Crystal & Functional & Result \\
\hline
Be-doped GaP (10^17.2 cm⁻³) grown at 900 °C with an anion share of 0.2 & VASP (PBEsol with hybrid band edges) & log10 of the p-type carrier density in 1/cm³ 17.17; acceptor ionization energy 0.0392 eV; log₁₀ of the charge carried by compensating defects in e per cm³ 12.29; supersaturation of the dopant -0.980 eV \\
silicon doped with 10^19.84 gallium atoms/cm³ and 10^19.6 arsenic atoms/cm³ at a growth temperature of 1200 °C & VASP (PBEsol) & log10 of the p-type carrier density in 1/cm³ 19.47; log₁₀ of the solute saturation concentration in cm⁻³ 20.41; supersaturation of the dopant -0.204 eV \\
Ge_(1−x)Si_x (x = 10%) doped with 10^19.25 cm⁻³ Ga and grown at 800 °C & VASP (PBEsol) & log10 of the p-type carrier density in 1/cm³ 19.29; log₁₀ of the solute saturation concentration in cm⁻³ 20.87; supersaturation of the dopant -0.817 eV \\
SnS, doped with 10^20.3 cm⁻³ Ag, grown at 700 °C with anion share 1 & VASP (PBEsol with hybrid band edges) & log10 of the p-type carrier density in 1/cm³ 20.28; acceptor ionization energy 0.00140 eV; log₁₀ of the charge carried by compensating defects in e per cm³ 18.05; supersaturation of the dopant 0.171 eV \\